First-principles data

TS1 (aqueous Si–N cleavage by H$_2$PO$_4$⁻, Si(CH$_3$)$_2$(NH$_2$)-NHSiH$_3$ cluster model of SiCN), 3 further explicit waters, etchant at 1 mol/L, associative path; at this point: Si-O forms by B3LYP-D4/C-PCM -> length of the Si–N bond to the leaving group 1.713 angstrom, magnitude of the imaginary wavenumber 47 cm^-1, bond-forming Si–O distance 2.669 angstrom, angle of the bond being formed to the leaving-group bond 81 deg